First-principles data

InMg₂LiTe₄ in #82, (1 1 0)-oriented surface by r2SCAN+rVV10 → surface energy σ 0.57 J/m2